Computed values

Mobile electrons in Ca₂ZnP₂ (No. 36) was studied in HSE06 with spin–orbit coupling, where its highest power factor normalised by the relaxation time at room temperature with a Seebeck coefficient of magnitude no less than 100 microvolts per K equals 4.4 ×10¹⁰ W/(m K² s) and its highest power factor normalised by the relaxation time at 600 K with a Seebeck coefficient of magnitude no less than 100 microvolts per K equals 14 ×10¹⁰ W/(m K² s). P-type transport in NdZnAsO (No. 129) was studied in r2SCAN with spin–orbit coupling (remark: The undoped crystal's own electrons and holes change the coefficient by 10 μV/K or more up to 10¹⁸ per cm³ at 900 K, and the second set's often at heavier doping and lower temperature too. Those values hang on the gap, and on giving electrons and holes the same relaxation time. r2SCAN usually makes a gap too narrow. In the DFT code and without spin-orbit coupling, HSE06 gives these bands a gap of 1.61 eV), where its peak τ-scaled power factor σS²/τ at room temperature equals 12 ×10¹⁰ W/(m K² s), its peak τ-scaled power factor σS²/τ at 600 K equals 35 ×10¹⁰ W/(m K² s) and its peak τ-scaled power factor σS²/τ at 900 K equals 57 ×10¹⁰ W/(m K² s). Within r2SCAN with spin–orbit coupling, mobile electrons in In₂WO₆ (No. 136) is found to have a peak τ-scaled power factor σS²/τ at room temperature of 3.7 ×10¹⁰ W/(m K² s), a peak τ-scaled power factor σS²/τ at 600 K of 10 ×10¹⁰ W/(m K² s) and a peak τ-scaled power factor σS²/τ at 900 K of 18 ×10¹⁰ W/(m K² s). Holes in Ca2Ti3O8 (C2/m) was studied in r2SCAN with spin–orbit coupling, where its peak τ-scaled power factor σS²/τ at room temperature equals 23 ×10¹⁰ W/(m K² s), its peak τ-scaled power factor σS²/τ at 600 K equals 33 ×10¹⁰ W/(m K² s) and its peak τ-scaled power factor σS²/τ at 900 K equals 35 ×10¹⁰ W/(m K² s). P-type transport in AsOF (No. 9) was studied in r2SCAN with spin–orbit coupling, where its peak τ-scaled power factor σS²/τ at room temperature equals 13 ×10¹⁰ W/(m K² s), its peak τ-scaled power factor σS²/τ at 600 K equals 25 ×10¹⁰ W/(m K² s) and its peak τ-scaled power factor σS²/τ at 900 K equals 36 ×10¹⁰ W/(m K² s). Within r2SCAN with spin–orbit coupling, p-type transport in perovskite calcium zirconium sulfide (No. 62) is found to have a highest power factor normalised by the relaxation time at room temperature with a Seebeck coefficient of magnitude no less than 100 microvolts per K of 4.5 ×10¹⁰ W/(m K² s). Electrons in CsH5P2O6 (C2/c) was studied in r2SCAN with spin–orbit coupling, where its peak τ-scaled power factor σS²/τ at room temperature equals 9.5 ×10¹⁰ W/(m K² s), its peak τ-scaled power factor σS²/τ at 600 K equals 21 ×10¹⁰ W/(m K² s) and its peak τ-scaled power factor σS²/τ at 900 K equals 26 ×10¹⁰ W/(m K² s). Within HSE06 with spin–orbit coupling, p-type transport in silicon dioxide (SiO₂) (No. 122) is found to have a peak τ-scaled power factor σS²/τ at room temperature of 16 ×10¹⁰ W/(m K² s), a peak τ-scaled power factor σS²/τ at 600 K of 31 ×10¹⁰ W/(m K² s) and a peak τ-scaled power factor σS²/τ at 900 K of 37 ×10¹⁰ W/(m K² s). P-type transport in dolomite calcium magnesium carbonate was studied in r2SCAN with spin–orbit coupling (remark: The holes are so heavy that they may hop rather than move in bands, which the calculation assumes), where its peak τ-scaled power factor σS²/τ at room temperature equals 31 ×10¹⁰ W/(m K² s), its peak τ-scaled power factor σS²/τ at 600 K equals 36 ×10¹⁰ W/(m K² s) and its peak τ-scaled power factor σS²/τ at 900 K equals 35 ×10¹⁰ W/(m K² s). Mobile electrons in smithsonite (zinc carbonate) (No. 167) was studied in r2SCAN with spin–orbit coupling, where its peak τ-scaled power factor σS²/τ at room temperature equals 7.2 ×10¹⁰ W/(m K² s), its peak τ-scaled power factor σS²/τ at 600 K equals 19 ×10¹⁰ W/(m K² s) and its peak τ-scaled power factor σS²/τ at 900 K equals 35 ×10¹⁰ W/(m K² s). Within HSE06 with spin–orbit coupling, electrons in Sn3SeS3 (P21/m) is found to have a peak τ-scaled power factor σS²/τ at room temperature of 14 ×10¹⁰ W/(m K² s), a peak τ-scaled power factor σS²/τ at 600 K of 32 ×10¹⁰ W/(m K² s) and a peak τ-scaled power factor σS²/τ at 900 K of 44 ×10¹⁰ W/(m K² s). Within HSE06 with spin–orbit coupling, holes in Sr2YTaO6 (P21/c) (remark: The holes are so heavy that they may hop rather than move in bands, which the calculation assumes) is found to have a peak τ-scaled power factor σS²/τ at room temperature of 19 ×10¹⁰ W/(m K² s), a peak τ-scaled power factor σS²/τ at 600 K of 22 ×10¹⁰ W/(m K² s) and a peak τ-scaled power factor σS²/τ at 900 K of 26 ×10¹⁰ W/(m K² s). Within r2SCAN with spin–orbit coupling, p-type transport in InPSeS₃ (No. 1) is found to have a highest power factor normalised by the relaxation time at room temperature with a Seebeck coefficient of magnitude no less than 100 microvolts per K of 4.1 ×10¹⁰ W/(m K² s). Within HSE06 with spin–orbit coupling, holes in LaScGeO5 (C2/c) is found to have a peak τ-scaled power factor σS²/τ at room temperature of 18 ×10¹⁰ W/(m K² s), a peak τ-scaled power factor σS²/τ at 600 K of 30 ×10¹⁰ W/(m K² s) and a peak τ-scaled power factor σS²/τ at 900 K of 30 ×10¹⁰ W/(m K² s). Within HSE06 with spin–orbit coupling, p-type transport in SrGeSe₂ (No. 26) is found to have a highest power factor normalised by the relaxation time at room temperature with a Seebeck coefficient of magnitude no less than 100 microvolts per K of 8.6 ×10¹⁰ W/(m K² s). Within r2SCAN with spin–orbit coupling, holes in BaAlSiH (P3m1) (remark: The undoped crystal's own electrons and holes change the coefficient by 10 μV/K or more up to 10¹⁹ per cm³ at 900 K, and the second set's often at heavier doping and lower temperature too. Those values hang on the gap, and on giving electrons and holes the same relaxation time. r2SCAN usually makes a gap too narrow. HSE06 gives these bands a gap of 1.18 eV) is found to have a highest power factor normalised by the relaxation time at room temperature with a Seebeck coefficient of magnitude no less than 100 microvolts per K of 8.6 ×10¹⁰ W/(m K² s). Mobile electrons in yttrium tetraboride (YB₄) (No. 127) was studied in HSE06 with spin–orbit coupling, where its peak τ-scaled power factor σS²/τ at room temperature equals 0.13 ×10¹⁰ W/(m K² s), its peak τ-scaled power factor σS²/τ at 600 K equals 0.71 ×10¹⁰ W/(m K² s) and its peak τ-scaled power factor σS²/τ at 900 K equals 1.7 ×10¹⁰ W/(m K² s). Within r2SCAN with spin–orbit coupling, holes in SnGe2O6 (C2/c) is found to have a peak τ-scaled power factor σS²/τ at room temperature of 8.5 ×10¹⁰ W/(m K² s), a peak τ-scaled power factor σS²/τ at 600 K of 14 ×10¹⁰ W/(m K² s) and a peak τ-scaled power factor σS²/τ at 900 K of 16 ×10¹⁰ W/(m K² s). Mobile electrons in ordered Mg₀.₅Zn₀.₅Te (No. 122) was studied in HSE06 with spin–orbit coupling, where its peak τ-scaled power factor σS²/τ at room temperature equals 7.8 ×10¹⁰ W/(m K² s), its peak τ-scaled power factor σS²/τ at 600 K equals 32 ×10¹⁰ W/(m K² s) and its peak τ-scaled power factor σS²/τ at 900 K equals 66 ×10¹⁰ W/(m K² s). P-type transport in β-zinc diphosphide (No. 14) was studied in r2SCAN with spin–orbit coupling (remark: The undoped crystal's own electrons and holes change the coefficient by 10 μV/K or more up to 10¹⁸ per cm³ at 900 K, and the second set's often at heavier doping and lower temperature too. Those values hang on the gap, and on giving electrons and holes the same relaxation time. r2SCAN usually makes a gap too narrow. HSE06 gives these bands a gap of 1.45 eV), where its peak τ-scaled power factor σS²/τ at room temperature equals 9.7 ×10¹⁰ W/(m K² s), its peak τ-scaled power factor σS²/τ at 600 K equals 23 ×10¹⁰ W/(m K² s) and its peak τ-scaled power factor σS²/τ at 900 K equals 37 ×10¹⁰ W/(m K² s). Within HSE06 with spin–orbit coupling, p-type transport in AgGa₅Te₈ (No. 5) is found to have a peak τ-scaled power factor σS²/τ at room temperature of 6.2 ×10¹⁰ W/(m K² s), a peak τ-scaled power factor σS²/τ at 600 K of 18 ×10¹⁰ W/(m K² s) and a peak τ-scaled power factor σS²/τ at 900 K of 27 ×10¹⁰ W/(m K² s). Mobile electrons in barium triflate (BaC₂S₂O₆F₆) (No. 15) was studied in HSE06 with spin–orbit coupling, where its peak τ-scaled power factor σS²/τ at room temperature equals 9.7 ×10¹⁰ W/(m K² s), its peak τ-scaled power factor σS²/τ at 600 K equals 18 ×10¹⁰ W/(m K² s) and its peak τ-scaled power factor σS²/τ at 900 K equals 22 ×10¹⁰ W/(m K² s). P-type transport in Ba₂GaSnAs (No. 11) was studied in r2SCAN with spin–orbit coupling (remark: The undoped crystal's own electrons and holes change the coefficient by 10 μV/K or more up to 10¹⁹ per cm³ at 300 K, up to 10²⁰ at 600 K and up to 10²⁰ at 900 K, and the second set's often at heavier doping and lower temperature too. Those values hang on the gap, and on giving electrons and holes the same relaxation time. r2SCAN usually makes a gap too narrow. HSE06 gives these bands a gap of 0.22 eV), where its peak τ-scaled power factor σS²/τ at room temperature equals 4.2 ×10¹⁰ W/(m K² s), its peak τ-scaled power factor σS²/τ at 600 K equals 9.5 ×10¹⁰ W/(m K² s) and its peak τ-scaled power factor σS²/τ at 900 K equals 10 ×10¹⁰ W/(m K² s). Within r2SCAN with spin–orbit coupling, mobile electrons in BaCl₂·H₂O (No. 62) is found to have a highest power factor normalised by the relaxation time at room temperature with a Seebeck coefficient of magnitude no less than 100 microvolts per K of 4.1 ×10¹⁰ W/(m K² s). P-type transport in cadmium diphosphide (CdP₂) (No. 33) was studied in r2SCAN with spin–orbit coupling, where its peak τ-scaled power factor σS²/τ at room temperature equals 19 ×10¹⁰ W/(m K² s), its peak τ-scaled power factor σS²/τ at 600 K equals 49 ×10¹⁰ W/(m K² s) and its peak τ-scaled power factor σS²/τ at 900 K equals 67 ×10¹⁰ W/(m K² s). Within HSE06 with spin–orbit coupling, holes in AgCdInSe3 (Cm) is found to have a peak τ-scaled power factor σS²/τ at room temperature of 11 ×10¹⁰ W/(m K² s), a peak τ-scaled power factor σS²/τ at 600 K of 21 ×10¹⁰ W/(m K² s) and a peak τ-scaled power factor σS²/τ at 900 K of 30 ×10¹⁰ W/(m K² s). Within HSE06 with spin–orbit coupling, electrons in Cs2PdI2Br4 (I4/mmm) is found to have a highest power factor normalised by the relaxation time at room temperature with a Seebeck coefficient of magnitude no less than 100 microvolts per K of 12 ×10¹⁰ W/(m K² s). Holes in PrBr3 (P63/m) was studied in HSE06, where its peak τ-scaled power factor σS²/τ at room temperature equals 30 ×10¹⁰ W/(m K² s), its peak τ-scaled power factor σS²/τ at 600 K equals 46 ×10¹⁰ W/(m K² s) and its peak τ-scaled power factor σS²/τ at 900 K equals 51 ×10¹⁰ W/(m K² s). Within HSE06 with spin–orbit coupling, electrons in Zn4P6N12S (I-43m) is found to have a highest power factor normalised by the relaxation time at room temperature with a Seebeck coefficient of magnitude no less than 100 microvolts per K of 4.1 ×10¹⁰ W/(m K² s). Within HSE06 with spin–orbit coupling, electrons in NaAuF4 (I4/mcm) is found to have a peak τ-scaled power factor σS²/τ at room temperature of 23 ×10¹⁰ W/(m K² s), a peak τ-scaled power factor σS²/τ at 600 K of 35 ×10¹⁰ W/(m K² s) and a peak τ-scaled power factor σS²/τ at 900 K of 36 ×10¹⁰ W/(m K² s). Mobile electrons in Ba₂YAuO₆ (No. 225) was studied in HSE06 with spin–orbit coupling, where its peak τ-scaled power factor σS²/τ at room temperature equals 38 ×10¹⁰ W/(m K² s), its peak τ-scaled power factor σS²/τ at 600 K equals 84 ×10¹⁰ W/(m K² s) and its peak τ-scaled power factor σS²/τ at 900 K equals 120 ×10¹⁰ W/(m K² s). Mobile electrons in Hg₂GeSe₄ (No. 82) was studied in r2SCAN with spin–orbit coupling (remark: The undoped crystal's own electrons and holes change the coefficient by 10 μV/K or more up to 10¹⁸ per cm³ at 900 K, and the second set's often at heavier doping and lower temperature too. Those values hang on the gap, and on giving electrons and holes the same relaxation time. r2SCAN usually makes a gap too narrow. HSE06 gives these bands a gap of 1.14 eV), where its highest power factor normalised by the relaxation time at 900 K with a Seebeck coefficient of magnitude no less than 100 microvolts per K equals 6.0 ×10¹⁰ W/(m K² s).